Simulation summary

clean RuAl(110), surface Ru atom (bonded to 6 Al and 4 Ru, and to Cl of the adsorbate; level with the adsorbate-free surface's top heavy atom) beside intact adsorbed WOCl4, θ = 1.00 nm⁻² by RPBE ΔSCF on r2SCAN+rVV10 geometries (remark: its lab check passed, but had no case like this; at best metastable, as a reacted form is lower) -> Ru 3d5/2 chemical shift referenced to the substrate's own Ru 3d5/2 line -0.11 eV
F atom transfer from adsorbed SiH3F to the Si-terminated TaSi2(10-12) surface, leaving SiH3* by RPBE//rev-vdW-DF2 (remark: not checked against measurements) -> energy change of the surface reaction, each species adsorbed on its own -0.09 eV
amorphous InGaZnO4 (cooled at 3 K/ps), Zn atom (bonded to 4 O; 2.56 Å from the defect) at interstitial H (charge -1; as a hydroxyl; nearest metals In at 2.5 Å, Zn at 2.6 Å, In at 2.6 Å, Ga at 2.8 Å and Zn at 2.8 Å) by LAK on r2SCAN geometries (remark: such values missed their lab check; a learned potential made the glass; it may ionize in a larger cell; metals trap two of the electrons, and in HSE06 such forms are almost never as stable as charge +1) -> QCC C_Q for Zn-67 -13.1 MHz
amorphous In-Ga-Zn-O (In:Ga:Zn = 1:3:6), O atom (bonded to 1 In, 1 Ga and 2 Zn; 3.66 Å from the defect) at an O vacancy (charge +2; the missing O was bonded to 4 Zn; nearest metals Zn at 2.2 Å, Zn at 2.3 Å, Zn at 2.5 Å, Zn at 2.6 Å and Zn at 2.7 Å) by DFT (r2SCAN) (remark: such values missed their lab check; a learned potential made the glass) -> ¹⁷O C_Q 2.50 MHz, quadrupole asymmetry parameter η 0.68
intermediate in the aqueous cleavage of the Ga-As bond of Ga(OH)2(H2O)-AsH2 (a cluster model of GaAs) by water, 6 further explicit waters, in pure water, hydrolysis; at this point: with the bond whole and no new group other than water on the metal by B3LYP-D4/C-PCM -> d(Ga–As) for the bond to the leaving group 2.819 angstrom
amorphous Si3N4 film surface with NH2 and NH site densities of 4.3 and 4.3 nm⁻², respectively, full inhibitor layer of butanal (bound by butanal → C4H8O*, opening a bond of the surface), 0.9 molecules per nm² in a 1.16 nm² surface cell by r2SCAN+rVV10 (remark: one more molecule would fit; one patch of a glass that a learned potential made; the slab has a lower form; this layer may not form) -> average C-N bond length to the surface 1.43 angstrom, average O-Si bond length to the surface 1.67 angstrom, mean Bader (QTAIM) charge of a molecule's largest adsorbed fragment -0.48 e, change in cell dipole moment relative to the uninhibited surface, positive with the positive end outward -0.11 e Å
aqueous C6H6O3, singlet, protonated at phenolic O; ligand, in any protonation state: maltolate by B3LYP-D4/C-PCM with no outer waters -> highest ν_harm 3636 cm⁻¹
LiF(100), reaction Li* + F* + CH4(g) → Li vacancy + Li(CH3)(g) + HF(g) at a top Li atom (originally bonded to 5 F), 1.18 nm² cell by r2SCAN+rVV10 (remark: this method missed its lab check on which materials etch) -> energy change of the overall reaction per etched atom 6.83 eV
perfect crystal of fcc Cu, stretched perpendicular to the (310) plane at 0 K, zero lateral and shear strain, smallest unit cell, which cannot slip, positive values tensile by RPBE -> normal stress at 18% strain 16.0 GPa, normal stress at 21% strain 16.9 GPa, normal stress at 24% strain 17.6 GPa, normal stress at 27% strain 18.0 GPa, normal stress at 30% strain 18.2 GPa, normal stress at 33% strain 18.2 GPa
gas-phase reaction SiBr2I2 → SiBr2I + I by a collision-limit estimate on r2SCAN-D4//PBE0-D3(BJ) with Lindemann falloff (remark: not checked against measurements) -> log10 of an upper bound on the rate constant in s⁻¹ at 300 °C, in 100 Pa of N2 -8.5
tetragonal (P42/nmc) Hf0.5Zr0.5O2 with Y on 6.25% of the cation sites, compensating vacancies on 1.56% of the O sites and uncompensated vacancies on 3.12% of the O sites, stress-free, one quasi-random Hf15Zr15Y2O61 cell by DFT (PBEsol) (remark: not checked against measurements) -> ε∞ (mean) 5.75
Al3 Ni5 (Cmmm), Ni_i center, in the setting with a < b by r2SCAN + defect scattering theory (remark: not checked against measurements; a host atom left its site as it relaxed) -> direction-averaged residual resistivity per atomic percent in the dilute limit 24.3 μΩ cm per at.%, specific residual resistivity along the a axis (dilute limit) 19.5 μΩ cm per at.%, Δρ0,b/c in the dilute limit 36.4 μΩ cm per at.%, specific residual resistivity along the c axis (dilute limit) 17.0 μΩ cm per at.%
gallium substituting for zinc at the 180-degree domain wall on (21-30) in wurtzite ZnO, kinked IDB*, kink spacing 2½ cells, migrating by kink motion, charge state +1, one defect per 89 Å² of wall by r2SCAN+rVV10 (remark: not checked against measurements; uncorrected for its images' field, which can attract the wall) -> activation energy for the domain wall to step through the defect (easier direction) 0.555 eV, activation energy of the single wall step that crosses the defect, taken in the harder direction 0.555 eV, overall energy barrier for the domain wall to pass the defect, easier direction 0.574 eV, maximum cumulative energy rise as the domain wall passes the defect, harder direction 0.628 eV
clean Si(001)-2×1, reaction H2S(g) → SH* + H* (dissociative adsorption) at neighbouring atoms of two dimers in one row (bare Si and bare Si), 2.36 nm² cell by r2SCAN+rVV10 (remark: this method missed its lab check on barriers; no saddle was found; the barrier from the intact adsorbed state is unknown) -> ΔE‡ (from the start of the path) 0.00 eV
the reaction Co(tmeda)(C2H4)Cl* → Co(tmeda)Cl* + C2H4* on Al/Co-terminated CoAl(110), tmeda: tetramethylethylenediamine by optB88-vdW//rev-vdW-DF2 (remark: this method puts whole depositions too far uphill; a pose with a barely broken bond is lower) -> energy change of the surface reaction, each species adsorbed on its own -0.56 eV
body-centered cubic Mo, vacancy-assisted diffusion of substitutional Au on Mo sites, path: the lowest for long-range travel by DFT (r2SCAN) -> migration energy 1.50 eV